interstitial H in a non-crystalline In-Ga-Zn mixed oxide (In:Ga:Zn = 1:1:2 by moles of metal), averaged across sites by HISS + transition-state theory with r²SCAN prefactors (remark: a learned potential made the glass; not checked against measurements; only 10 of 32 sites gave a value; in r2SCAN it would probably ionise first at some sites; a larger cell would probably lower r2SCAN's barrier at most sites) => log10(k/s⁻¹) for the lowest-barrier M–H → hydroxyl conversion at 250 °C, q = -1 0.1
O-site F in amorphous Ga-Zn mixed oxide ([Ga]:[Zn] = 1:1), averaged across sites by DD-PBE0 + transition-state theory with r²SCAN prefactors (remark: a learned potential made the glass; not checked against measurements; a lower hop is often missed; one hop doesn't show how mobile it is) => log10 of the F jump frequency per second via the lowest-barrier path, q = +1, at 100 °C -8.4, log10 of the F jump frequency per second via the lowest-barrier path, q = +1, at 250 °C -2.3, log10 of the F jump frequency per second via the lowest-barrier path, q = +1, at 400 °C 1.2